{"compound": "monoclinic Ga₂O₃ (β phase, C2/m) with a substitutional Ti density of 6.3×10²⁰/cm³ (1.67% of the Ga lattice sites)", "system": "charge-neutral periodic doping, site bonded to 6 oxygen atoms, cell fixed to the undoped r2SCAN lattice, no spin-orbit interaction", "method": "TASK on r2SCAN geometries", "remark": "not checked against measurements", "E − E_VBM of the second-lowest minority-spin Ti d level in the conduction band, band average [eV]": 6.77, "minimum of the second-lowest minority-spin Ti d-derived conduction-band level relative to the valence band maximum [eV]": 6.70, "top of the second-lowest minority-spin Ti d level in the conduction band above the valence band edge [eV]": 6.88, "occupancy of the second-lowest spin-minority Ti d band inside the conduction band [%]": 0.0, "titanium fraction of the second-lowest minority-spin Ti d-derived level in the conduction band [%]": 62}